Calculated properties

formula  space group  system  functional  remark  result
MgAl2O4 spinel  Fd-3m  Fe on Mg's site  DD-RSH-CAM  this method missed its lab check on levels  0–0 transition energy for hole capture starting from charge state 0 5.05 eV; reorganisation energy λ for hole capture by a centre of charge 0 1.33 eV; mean phonon energy ħω for hole capture at q = 0 89 meV; lower limit on the Huang–Rhys factor for hole capture by a center of charge 0 15.0; classical barrier for nonradiative hole capture in charge state 0 2.60 eV; luminescence band maximum for radiative capture of a hole by the defect with charge 0 3.72 eV
NiAl  Pm-3m  free-standing 1.82 nm thick (110) film, 9 atomic layers, with 8.6 O atoms/nm² adsorbed in an ordered layer on the top face, 300 K, current along [001]  r²SCAN  not checked against measurements  ballistic conductance normalised to width 19.9 G₀/nm; conductance per unit cross-section in the ballistic limit 0.847 ×10¹⁵ S/m²; Sharvin conductance per unit area relative to the bulk value 0.858; (σ/τ)/(σ/τ)_bulk at equal constant τ 0.636; G_bal/G_bal,clean along the same crystal direction 0.868
Br⁺ fragment ion production via e⁻ + SiH2BrI → SiH2I + Br⁺ + 2e⁻ in the gas phase  -  -  CCSD(T)//ωB97X-D3(BJ)  not checked against measurements  reaction threshold energy from thermochemistry at 0 K 15.50 eV
process e⁻ + Pd(PF3)3 → Pd(PF3)2⁻ + PF3 (DEA, gas phase)  -  -  r²SCAN-D4//ωB97X-D3(BJ)  not checked against measurements  reaction threshold energy from thermochemistry at 0 K 0.18 eV
clean (0001) surface of cobalt  -  MoCl5 adsorbed on a full inhibitor layer of aniline (bound by aniline → C6H6N* + ½ H2; 2.0 per nm²), less one molecule per cell,, supercell area of 1.47 nm²  r²SCAN+rVV10  -  shortest adsorbate–surface Cl–Co distance (Cl of the adsorbate, Co of the surface) 2.32 angstrom; shortest adsorbate–surface Mo–Co distance (Mo of the adsorbate, Co of the surface) 2.62 angstrom; precursor Mo height relative to the top of the undisturbed layer (highest heavy atom) 0.0 angstrom; total Bader charge of the adsorbed molecule -1.60 e
reaction Mo((CH3)3CNH)(NH3)* → Mo((CH3)3CNH2)(NH2)* on Mo/N-terminated β-Mo2N(001)  -  -  optB88-vdW//rev-vdW-DF2  this method puts whole depositions too far uphill  reaction energy E_rxn, non-interacting separate adsorbates -0.09 eV
Rh  Fm-3m  free-standing 0.76 nm thick (100) film, 4 atomic layers, with 6.9 H atoms/nm² adsorbed in an ordered layer on the top face, 300 K, current along [011], by projection on atomic spheres  r²SCAN  magnetic here, unlike the bulk, perhaps spuriously; functionals differ widely on its moments  G_ads/G_total (ballistic, adsorbed H) 0.1 %; relative contribution of atomic layer 1 from the top to the ballistic conductance 25.8 %; relative contribution of atomic layer 2 from the top to the ballistic conductance 22.1 %; relative contribution of atomic layer 3 from the top to the ballistic conductance 24.1 %; relative contribution of atomic layer 4 from the top to the ballistic conductance 27.9 %
dissociation step P2* → 2P* on the silicon-terminated (011) surface of IrSi (indexed with b < a < c)  -  -  RPBE//rev-vdW-DF2  not checked against measurements  reaction energy E_rxn, non-interacting separate adsorbates 0.43 eV
gaseous ZrCl4(NHMe2)⁻  -  doublet, anion of: tetrachloro(dimethylamine)zirconium  ωB97X-D3(BJ)  -  charge on the Zr atom from Hirshfeld population analysis (HPA) 0.33 e; lowest Cl Hirshfeld atomic charge -0.39 e; highest Hirshfeld charge on any Cl atom -0.34 e; Hirshfeld charge on the dimethylamine ligand 0.06 e; Hirshfeld spin on Zr 0.80; Hirshfeld spin population ρ_spin of each Cl 0.05
gas-phase dissociation Hnacnac → CH3NHCCHC(CH3)NCH3 + CH3  -  parent molecule: N,N'-dimethyl-2,4-pentanediimine (enamine)  ωB97M-V//ωB97X-D3(BJ)  not checked against measurements  BDE at 0 K 4.31 eV
amorphous Al2O3 with 7.2×10¹⁴ OH/cm²  -  reaction O-H* + HfCp2Me2 → O-Hf(C5H5)2Me* + CH4 (HfCp2Me2 = bis(cyclopentadienyl)dimethylhafnium), supercell area of 1.11 nm²  r²SCAN+rVV10  one patch of a glass that a learned potential made; the slab has a lower form  dTS(H–C) of the bond formed in the reaction 1.49 angstrom; dTS(Hf–O) of the bond formed in the reaction 2.15 angstrom; dTS(O–H) of the bond cleaved in the reaction 1.14 angstrom; dTS(Hf–C) of the bond cleaved in the reaction 2.63 angstrom; lower bound on the magnitude of the imaginary vibrational frequency at the transition state 867 cm-1; zero-point correction to the activation energy measured from the separated reactants 0.00 eV
bilayer heterostructure of H-WSTe atop MoSe2 (stacking sequence AbA CaC, Te-W-S with Te at the interface)  -  stacking sequence read from the bottom up, capital letters denote anions, lattice-matched by strain  optB86b-vdW  not checked against measurements  dipole potential step (upper vacuum relative to lower vacuum) -1203.4 mV; frequency of the shearing vibration between rigid layers 17.0 cm-1; LB mode frequency (rigid-layer approximation) 27.1 cm-1
4H-SiC  P63mc  Al on Si's site next to a vacancy of C, 4H polytype, charge -2, spin 1/2, on the hexagonal site of Si and the quasi-cubic site of C, about Cs symmetry, nucleus: Al with 3 C at 2.05 to 2.11 Å and 1 Si at 2.64 Å, part of the defect, 2.74 Å from the atom with the most spin  PBEsol on HSE06 geometries  the isotropic part lacks core polarization  isotropic ²⁷Al HFCC -3.64 MHz; axial hyperfine coupling constant b of ²⁷Al with A∥ = a + 2b 4.05 MHz
alpha-quartz SiO2  -  sulfur–phosphorus defect pair (S_O–P_Si), charge +1, atom: S with 1 P at 2.00 Å and 1 Si at 2.13 Å, part of the defect  HSE06 ΔSCF on r²SCAN geometries  such values missed their lab check, which had only other elements  S 2p binding energy minus that of sulfur substituting for oxygen in charge state 0 2.01 eV
Al/Co-terminated (110) face of CoAl with one boron atom substituted at a top-layer aluminum site  -  -  rev-vdW-DF2  -  h_B above the clean-surface top atomic plane -0.52 angstrom; off-center displacement of B 0.52 angstrom; B–Co NN distance 2.12 angstrom; Bader net atomic charge Q(B) -0.35 e; maximum host-atom displacement 0.25 angstrom
one Bi atom on free-standing monolayer 1H-WS2 with two S vacancies, one in each face and as close as they can be  -  -  RPBE on r²SCAN+rVV10 geometries  the same calculation in r2SCAN+rVV10 missed its lab check; a lower state that displaces an atom of the sheet isn't counted  maximum binding energy over all sites, relative to the free atom (positive = bound) 1.45 eV; energy at the most stable site relative to an adatom on the pristine sheet -1.53 eV
gaseous butyrolactone⁺  -  doublet, cation of: γ-butyrolactone  ωB97X-D3(BJ)  -  zero-point energy correction 2.668 eV
the reaction CH2N* → HCN* + H* on Ni(111)  -  -  rev-vdW-DF2  -  carbon-hydrogen distance in the activated complex (bond being broken) 1.47 angstrom; imaginary frequency of the transition state (magnitude, rigid slab) 910 cm-1; q_Bader(ads) at the TS -0.73 e; ZPE correction to the forward barrier -0.18 eV
Ru(0001) slab with an ordered (2×2) overlayer of O adatoms in threefold hcp positions (¼ monolayer)  -  surface Ru atom (bonded to 9 Ru, and to O of the adsorbate; 1.2 Å below the adsorbate-free surface's top heavy atom) beside intact adsorbed O2, adsorbate coverage of 0.99 per nm²  r²SCAN ΔSCF on r²SCAN+rVV10 geometries  at best metastable, as a reacted form is lower  binding energy of the Ru 3d5/2 photoemission line (zero at the Fermi level, calibrated using one measured line) 279.79 eV; Ru 3d5/2 chemical shift referenced to the substrate's own Ru 3d5/2 line -0.20 eV; initial-state Ru 3d5/2 chemical shift referenced to the substrate signal -0.16 eV; final-state component of the Ru 3d5/2 CLS (referenced to the substrate line) -0.04 eV
diamond cubic Si  Fd-3m  Ag on Si's site next to interstitial H, charge +1, spin 1/2, about C1 symmetry  r²SCAN on HSE06 geometries  -  sum of Ag atomic spin populations 0.12 electrons; sum of H atomic spin populations 0.02 electrons; sum of Si atomic spin populations 0.85 electrons
Cl⁺ fragment ion production via e⁻ + TiCl2(NH3) → TiCl(NH3) + Cl⁺ + 2e⁻ in the gas phase  -  -  r²SCAN-D4//ωB97X-D3(BJ)  not checked against measurements; a ground state's spin is unsure  reaction threshold energy from thermochemistry at 0 K 18.14 eV
gaseous Ti(OMe)2  -  name: dimethoxotitanium  B2GP-PLYP-D3(BJ)//ωB97X-D3(BJ)  not checked against measurements; spin-contaminated  EA_vert 0.32 eV; adiabatic electron affinity 0.39 eV; vertical detachment energy (VDE) of the anion 0.39 eV
A-La2O3  -  selenium replacing oxygen (Se_O), at the 1a Wyckoff position with 6 La + 6 O neighbours, average distance 2.94 Å  DD-RSH-CAM  this charge state isn't settled  closest selenium–oxygen distance, charge state +6 1.67 angstrom; Se off-site displacement, q = +6 0.13 angstrom; closest selenium–oxygen distance, charge state +2 1.82 angstrom; Se off-site displacement, q = +2 0.03 angstrom; closest selenium–lanthanum distance, charge state 0 2.91 angstrom; Se off-site displacement, q = 0 0.00 angstrom
monoclinic HfO2  -  titanium interstitial defect (Ti_i), charge +4, atom: Ti with 5 O at 1.83 to 1.97 Å and 2 Hf at 2.62 to 2.83 Å, part of the defect  PBEsol ΔSCF on r²SCAN geometries  such values missed their lab check, which had only other elements; less sure, as charge may have moved towards the hole  Ti 2p binding energy minus that of titanium substituting for hafnium in charge state 0 0.35 eV
the gas-phase dissociative ionization e⁻ + Hf(MeCp)Me(OMe) → HfMe(OMe)⁺ + MeCp + 2 e⁻  -  -  ωB97M-V//ωB97X-D3(BJ)  not checked against measurements  reaction threshold energy from thermochemistry at 0 K 10.63 eV
gaseous Mo(CO)4(OH2)  -  name: aquatetracarbonylmolybdenum  ωB97X-D3(BJ)  -  zero-point energy correction 1.598 eV
polar Pca2₁ phase of HfO2 with 3.12 cat.% Y and 3.12 cat.% Nb  -  stress-free, Hf30YNbO64 SQS supercell, one configuration  r²SCAN  not checked against measurements  orientationally averaged ε∞ 4.75
pair of neutral Be and Ar atoms in vacuum  -  lowest state found, head-on (180° c.m. scattering), c.m. energies  scalar-relativistic CCSD(T)  not checked against measurements  minimum approach distance at an energy of 1000 eV 0.2717 angstrom; minimum approach distance at an energy of 3000 eV 0.1474 angstrom
(10-10) surface of β-Si3N4 covered by 4.5 NH2 and 4.5 NH per nm²  -  reaction NH2* + H2S → SH* + NH3 (surface group's replacement), surface supercell of 1.32 nm²  transition-state theory on ωB97M-V//r²SCAN+rVV10 with a CCSD(T) cluster correction  not checked against measurements  common logarithm of the rate constant in s⁻¹ for going from an intermediate over the barrier at 300 °C 3.4; common logarithm of the rate constant in s⁻¹ for going from an intermediate over the barrier at 400 °C 4.7
elementary step CF3C(O)2CHC(O)O* + * → CF3C(O)O* + CHC(O)O* on Cu(111)  -  -  harmonic transition-state theory on rev-vdW-DF2  this method missed its lab check on barriers  log10 of the rate constant of the forward reaction in s⁻¹ at 200 °C 7.1; log10 of the rate constant of the forward reaction in s⁻¹ at 300 °C 8.3; log10 of the rate constant of the forward reaction in s⁻¹ at 400 °C 9.1; log10 of the reverse rate constant in s⁻¹ at 300 °C, per site at unit coverages 2.8
gas-phase dissociation SiH3(nBu) → SiH3 + nBu  -  -  PBE0-D3(BJ)//ωB97X-D3(BJ)  not checked against measurements  BDE at 0 K 3.46 eV
Sc3MgRu2  P4/mmm  -  r²SCAN  -  a-axis length 3.241 angstrom; unit-cell parameter c 10.795 angstrom